{"formula": "Rh4NiAu", "sg": "P4/mmm, tetragonal", "xc": "LDA", "density of states within about 0.2 eV of the Fermi energy [states/eV per atom]": 1.612}
{"formula": "LuIr4Au", "sg": "F-43m, cubic", "case": "at the lattice parameters of LuNi4Au", "xc": "WC", "density of states within about 0.2 eV of the Fermi energy [states/eV per atom]": 0.859}
{"formula": "VPd", "sg": "P4/mmm, tetragonal", "xc": "PBEsol", "density of states within about 0.2 eV of the Fermi energy [states/eV per atom]": 0.921, "average Fermi velocity [10⁵ m/s]": 3.868, "Hill shear modulus [GPa]": 108.3, "aggregate Young's modulus Y (VRH) [GPa]": 279.7, "elastic stiffness coefficient c11 [GPa]": 443.2, "elastic stiffness coefficient c12 [GPa]": 72.27}
{"formula": "TiPt2Ni", "sg": "P4/mmm", "case": "on the lattice of ZrPt2Ni", "xc": "PBEsol", "density of states within about 0.2 eV of the Fermi energy [states/eV per atom]": 0.437, "average Fermi velocity [10⁵ m/s]": 2.240, "largest local spin magnetic moment μ_spin [μ_B]": 0.000}
{"formula": "Sc3GaO", "sg": "Pm-3m, cubic", "xc": "PBEsol", "density of states within about 0.2 eV of the Fermi energy [states/eV per atom]": 0.577, "Hill shear modulus [GPa]": 75.01, "aggregate Young's modulus Y (VRH) [GPa]": 184.7, "elastic stiffness coefficient c11 [GPa]": 224.6, "elastic stiffness coefficient c12 [GPa]": 59.35, "elastic stiffness coefficient c44 [GPa]": 70.34}
{"formula": "AlZrZn2", "sg": "Amm2, orthorhombic", "xc": "HSE06", "density of states within about 0.2 eV of the Fermi energy [states/eV per atom]": 0.443, "average Fermi velocity [10⁵ m/s]": 5.265}
{"formula": "Ag4Co", "sg": "I4/m, tetragonal", "xc": "HSE06", "density of states within about 0.2 eV of the Fermi energy [states/eV per atom]": 0.230, "spin polarization near EF [%]": -10.55, "largest local spin magnetic moment μ_spin [μ_B]": 2.444}
{"formula": "Zr2Cu3In2", "sg": "R-3m, rhombohedral", "xc": "PBEsol", "density of states within about 0.2 eV of the Fermi energy [states/eV per atom]": 0.628, "Hill shear modulus [GPa]": 27.47, "aggregate Young's modulus Y (VRH) [GPa]": 75.80, "elastic stiffness coefficient c11 [GPa]": 156.7, "elastic stiffness coefficient c12 [GPa]": 95.72, "elastic stiffness coefficient c13 [GPa]": 75.49}
{"formula": "Hf4CuGaC2", "sg": "P-6m2, hexagonal", "xc": "WC", "density of states within about 0.2 eV of the Fermi energy [states/eV per atom]": 0.497}
{"formula": "Rh2CuGa", "sg": "Fm-3m, cubic", "xc": "r²SCAN", "density of states within about 0.2 eV of the Fermi energy [states/eV per atom]": 0.897, "average Fermi velocity [10⁵ m/s]": 3.847, "direction-averaged ωp [eV]": 6.187, "direction-averaged resistivity scaling figure of merit (ρ0λ) [10⁻¹⁶ Ω m²]": 7.361}
{"formula": "PdAuZn", "sg": "I4mm, tetragonal", "case": "(001)-plane biaxial strain: +2.25%, cell clamped out of plane", "xc": "PBEsol", "density of states within about 0.2 eV of the Fermi energy [states/eV per atom]": 0.317, "average Fermi velocity [10⁵ m/s]": 8.414, "strain-induced change in total energy [meV/atom]": 15.11, "avg. in-plane stress (+ = tension) [GPa]": 6.662}
{"formula": "MgAu2Al", "sg": "P4/mmm, tetragonal", "xc": "BEEF-vdW", "density of states within about 0.2 eV of the Fermi energy [states/eV per atom]": 0.270, "average Fermi velocity [10⁵ m/s]": 11.98}
{"formula": "InGa2PBi2", "sg": "P3m1, trigonal", "xc": "LDA", "density of states within about 0.2 eV of the Fermi energy [states/eV per atom]": 0.128}
{"formula": "Zn2SbTe", "sg": "Amm2, orthorhombic", "case": "at the lattice parameters of Cu2SbTe", "xc": "LDA+SOC", "density of states within about 0.2 eV of the Fermi energy [states/eV per atom]": 0.388, "average Fermi velocity [10⁵ m/s]": 7.053}
{"formula": "TiMnAu4", "sg": "C2/m, monoclinic", "xc": "HSE06", "density of states within about 0.2 eV of the Fermi energy [states/eV per atom]": 0.280, "spin polarization near EF [%]": 10.29, "largest local spin magnetic moment μ_spin [μ_B]": 4.524}
{"formula": "Mg2AuIn", "sg": "Cmmm, orthorhombic", "xc": "r²SCAN", "density of states within about 0.2 eV of the Fermi energy [states/eV per atom]": 0.268, "average Fermi velocity [10⁵ m/s]": 11.18, "direction-averaged ωp [eV]": 8.190, "direction-averaged resistivity scaling figure of merit (ρ0λ) [10⁻¹⁶ Ω m²]": 9.732}
{"formula": "AgTeF6", "sg": "Fm-3m, cubic", "case": "(111) in-plane biaxial strain of +0.8%", "xc": "vdW-DF-cx", "density of states within about 0.2 eV of the Fermi energy [states/eV per atom]": 0.165, "strain-induced change in total energy [meV/atom]": 0.134, "avg. in-plane stress (+ = tension) [GPa]": 0.147}
{"formula": "Sc4InAl", "sg": "P-6m2, hexagonal", "xc": "HSE06", "density of states within about 0.2 eV of the Fermi energy [states/eV per atom]": 0.968}
{"formula": "Au3In", "sg": "Pm-3m, cubic", "xc": "LDA", "density of states within about 0.2 eV of the Fermi energy [states/eV per atom]": 0.309, "average Fermi velocity [10⁵ m/s]": 11.70}
{"formula": "TaRuPt4", "sg": "F-43m, cubic", "xc": "r²SCAN", "density of states within about 0.2 eV of the Fermi energy [states/eV per atom]": 0.592, "spin polarization near EF [%]": -26.42, "Hill shear modulus [GPa]": 115.6, "aggregate Young's modulus Y (VRH) [GPa]": 301.4, "elastic stiffness coefficient c11 [GPa]": 380.6, "elastic stiffness coefficient c12 [GPa]": 192.7}
{"formula": "PtRh5", "sg": "P-62m, hexagonal", "xc": "HSE06", "density of states within about 0.2 eV of the Fermi energy [states/eV per atom]": 1.591}
{"formula": "NbCuNi6", "sg": "Cmmm, orthorhombic", "case": "(001) in-plane biaxial strain of -1%", "xc": "r²SCAN+SOC", "density of states within about 0.2 eV of the Fermi energy [states/eV per atom]": 0.993, "strain-induced change in total energy [meV/atom]": 2.379, "avg. in-plane stress (+ = tension) [GPa]": -3.608}
{"formula": "WMnNiAl", "sg": "F-43m, cubic", "case": "shear strain of +4.5% between the [001] and [110] directions", "xc": "r²SCAN+SOC", "density of states within about 0.2 eV of the Fermi energy [states/eV per atom]": 1.060, "average Fermi velocity [10⁵ m/s]": 2.596, "strain-induced change in total energy [meV/atom]": 10.50, "σ_shear [GPa]": 5.925}
{"formula": "Li5Cu3", "sg": "P4/mmm, tetragonal", "case": "at the lattice parameters of Au5Cu3", "xc": "r²SCAN", "density of states within about 0.2 eV of the Fermi energy [states/eV per atom]": 0.318}